Calculated properties

PdTe (palladium monotelluride) (space group #131) was studied in DFT (r2SCAN), where its volumetric mass density equals 7.12 g/cm³, its E_compound − E_competing phases equals 83 meV/atom, its cohesion energy equals 3.48 eV atom⁻¹ and its D(E_F) equals 0.14 per eV per atom. As measured, PdTe (P63/mmc) has a cohesive energy of 626 kJ/mol (heats of formation). As measured, PdTe (kotulskite, nickeline type, P63/mmc) has a density of 9.18 g/cm³.
calcium indium germanide (Ca2InGe2) (space group #127) was studied in DFT-PBEsol, where its volumetric mass density equals 4.83 g/cm³, its E_compound − E_competing phases equals 6 meV/atom and its D(E_F) equals 0.44 per eV per atom.
zirconium aluminum carbide (ZrAl4C4) (space group #164) was studied in DFT (r2SCAN), where its volumetric mass density equals 3.86 g/cm³, its E_compound − E_competing phases equals 18 meV/atom, its cohesion energy equals 6.01 eV atom⁻¹ and its D(E_F) equals 0.14 per eV per atom.
ordered ZnSe0.75S0.25 (space group #160) was studied in r2SCAN+rVV10, where its volumetric mass density equals 5.09 g/cm³, its E_compound − E_competing phases equals 9 meV/atom and its cohesion energy equals 3.09 eV atom⁻¹.
WC-type ZrSe was studied in DFT (r2SCAN), where its volumetric mass density equals 7.03 g/cm³, its E_compound − E_competing phases equals -143 meV/atom and its D(E_F) equals 0.08 per eV per atom.
Within DFT (r2SCAN), silver mercury aluminum telluride (AgHg2AlTe4) (space group #121) is found to have a volumetric mass density of 6.59 g/cm³, an E_compound − E_competing phases of 2 meV/atom and a cohesion energy of 2.37 eV atom⁻¹.
Within r2SCANh, Ta3O2 (space group Aem2) is found to have a volumetric mass density of 13.49 g/cm³ and an E_compound − E_competing phases of 83 meV/atom.
Within DFT (r2SCAN), indium hafnium zirconium nitride (InHf2ZrN2) (space group #194) is found to have a volumetric mass density of 10.79 g/cm³, a cohesion energy of 6.45 eV atom⁻¹ and a D(E_F) of 0.469 per eV per atom.
Within DFT (r2SCAN), lithium terbium phosphide (Li3TbP2) (space group #164) is found to have a volumetric mass density of 4.13 g/cm³ and an E_compound − E_competing phases of -4 meV/atom.
m-zirconium oxide was studied in DFT (r2SCAN), where its volumetric mass density equals 5.78 g/cm³, its E_compound − E_competing phases equals -364 meV/atom and its cohesion energy equals 7.53 eV atom⁻¹. Experiment gives ZrO2 (P21/c) a density of 5.82 g/cm³ (monoclinic) and a cohesive energy of 7.63 eV per atom (monoclinic, atomization enthalpy at 298 K, thermochemical cycle).
Ca2CoIrO6 (space group P21/c) was studied in DFT (r2SCAN), where its volumetric mass density equals 6.31 g/cm³, its E_compound − E_competing phases equals 54 meV/atom and its cohesion energy equals 5.27 eV atom⁻¹.
manganese gallium oxide (Mn3Ga2O8) (space group #12) was studied in r2SCAN+U, where its volumetric mass density equals 5.19 g/cm³ and its E_compound − E_competing phases equals 71 meV/atom.
InGeTe (space group R-3m) was studied in DFT (r2SCAN), where its volumetric mass density equals 5.41 g/cm³, its E_compound − E_competing phases equals 40 meV/atom, its cohesion energy equals 3.13 eV atom⁻¹ and its D(E_F) equals 0.01 per eV per atom.
Within r2SCAN+rVV10, cubic aluminum trifluoride is found to have a volumetric mass density of 3.02 g/cm³, an E_compound − E_competing phases of 18 meV/atom and a cohesion energy of 5.49 eV atom⁻¹. Measurements on AlF3 (R-3c) find a density of 3.197 g/cm³ (293 K) and a cohesive energy of 2067.5 kJ/mol, or 5.3571 eV per atom (298.15 K, enthalpy of atomisation at 298 K).
Hf6CO2 (space group #162) was studied in DFT (r2SCAN), where its volumetric mass density equals 13.22 g/cm³, its E_compound − E_competing phases equals 90 meV/atom, its cohesion energy equals 7.18 eV atom⁻¹ and its D(E_F) equals 0.72 per eV per atom.
antifluorite Mg2Ge (space group Fm-3m) was studied in DFT (r2SCAN), where its volumetric mass density equals 3.14 g/cm³, its E_compound − E_competing phases equals -103 meV/atom and its cohesion energy equals 2.79 eV atom⁻¹. Experiment gives it a density of 3.09 g/cm³ (298 K).
Within r2SCANh, sodium copper iron oxide (Na4Cu3FeO8) (space group #166) is found to have a volumetric mass density of 4.82 g/cm³ and an E_compound − E_competing phases of 23 meV/atom.
Within DFT (r2SCAN), intermetallic Cu2ZrAl (space group #123) is found to have a volumetric mass density of 6.80 g/cm³, an E_compound − E_competing phases of 174 meV/atom, a cohesion energy of 4.49 eV atom⁻¹ and a D(E_F) of 0.54 per eV per atom.
pyrochlore Lu2V2O7 (space group Fd-3m) was studied in r2SCAN+U, where its volumetric mass density equals 7.71 g/cm³ and its E_compound − E_competing phases equals 35 meV/atom.
Ge2Se3 (space group #162) was studied in vdW-DF-cx, where its volumetric mass density equals 4.70 g/cm³ and its E_compound − E_competing phases equals 40 meV/atom.
Within r2SCAN+D4, intermetallic IrBi3 (space group #62) is found to have a volumetric mass density of 12.36 g/cm³, an E_compound − E_competing phases of 83 meV/atom and a D(E_F) of 0.55 per eV per atom.
intermetallic SrHgSn (space group #186) was studied in r2SCAN+rVV10, where its volumetric mass density equals 7.88 g/cm³, its E_compound − E_competing phases equals -40 meV/atom, its cohesion energy equals 2.70 eV atom⁻¹ and its D(E_F) equals 0.08 per eV per atom.
trigonal barium silicide was studied in DFT (r2SCAN), where its volumetric mass density equals 4.20 g/cm³, its E_compound − E_competing phases equals 31 meV/atom, its cohesion energy equals 4.22 eV atom⁻¹ and its D(E_F) equals 0.28 per eV per atom. In the lab, it shows a density of 4.26 g/cm³ (high-pressure form, EuGe2 type).
BiCuO2 (space group P21/m) was studied in rev-vdW-DF2, where its volumetric mass density equals 7.71 g/cm³ and its E_compound − E_competing phases equals 15 meV/atom.
InGeSe (space group #166) was studied in r2SCAN+rVV10, where its volumetric mass density equals 5.40 g/cm³, its E_compound − E_competing phases equals 6 meV/atom and its cohesion energy equals 3.56 eV atom⁻¹.
Within DFT (r2SCAN), lanthanum carbide (La2C) (space group #166) is found to have a volumetric mass density of 5.68 g/cm³, an E_compound − E_competing phases of -32 meV/atom, a cohesion energy of 5.38 eV atom⁻¹ and a D(E_F) of 0.62 per eV per atom.
Within r2SCAN+rVV10, intermetallic La2ZnBi4 (space group #115) is found to have a volumetric mass density of 9.18 g/cm³, an E_compound − E_competing phases of -11 meV/atom, a cohesion energy of 3.66 eV atom⁻¹ and a D(E_F) of 0.32 per eV per atom.
PbMnO(BO3) (space group #62) was studied in DFT (r2SCAN), where its volumetric mass density equals 6.44 g/cm³, its E_compound − E_competing phases equals -24 meV/atom and its cohesion energy equals 5.46 eV atom⁻¹.
LaSiBO5 (space group #144) was studied in DFT (r2SCAN), where its volumetric mass density equals 4.64 g/cm³, its E_compound − E_competing phases equals -26 meV/atom and its cohesion energy equals 6.87 eV atom⁻¹.
Within r2SCAN+rVV10, lanthanum indium telluride (La2InTe) (space group #63) is found to have a volumetric mass density of 6.48 g/cm³, an E_compound − E_competing phases of 9 meV/atom, a cohesion energy of 4.65 eV atom⁻¹ and a D(E_F) of 0.60 per eV per atom.
BiSc3Te2 (space group Immm) was studied in r2SCAN+D4, where its volumetric mass density equals 6.45 g/cm³, its E_compound − E_competing phases equals 52 meV/atom and its D(E_F) equals 0.62 per eV per atom.
intermetallic BaPdZn3 (space group #74) was studied in DFT (r2SCAN), where its volumetric mass density equals 6.51 g/cm³, its E_compound − E_competing phases equals 32 meV/atom, its cohesion energy equals 2.50 eV atom⁻¹ and its D(E_F) equals 0.54 per eV per atom.